DFT results

crystal & symmetry & theory & mean atomic volume at room temperature from a machine-learned force field with lattice vibrations [Å³ per atom] \\
\hline
Zr4O & Cmce & a learned potential, at 300 K with vibrations, on a structure that the potential relaxed and DFT didn't & 18.95 \\
monoclinic Ag$_3$CuTeS & P2$_1$, monoclinic & a learned potential, at 300 K with vibrations, on a structure that the potential relaxed and DFT didn't & 20.03 \\
hexagonal WRe$_4$OsC$_3$ & P6$_3$mc, hexagonal & a learned potential, at 300 K with vibrations, on a structure that the potential relaxed and DFT didn't & 11.56 \\
NaMn3AlO8 & R-3m & a learned potential, at 300 K with vibrations, on a structure that the potential relaxed and DFT didn't & 10.51 \\
triclinic Ni$_6$CoMn$_8$O$_{23}$F & P1, triclinic & a learned potential, at 300 K with vibrations, on a structure that the potential relaxed and DFT didn't & 9.37 \\
orthorhombic Sr$_2$HfS$_4$ & Pbam, orthorhombic & a learned potential, at 300 K with vibrations, on a structure that the potential relaxed and DFT didn't & 24.77 \\
tetragonal Ni$_3$CoO$_4$ & I4/mmm, tetragonal & a learned potential, at 300 K with vibrations, on a structure that the potential relaxed and DFT didn't & 9.27 \\
rhombohedral Al$_6$WO$_{12}$ & R$\bar{3}$, rhombohedral & a learned potential, at 300 K with vibrations, on a structure that the potential relaxed and DFT didn't & 8.89 \\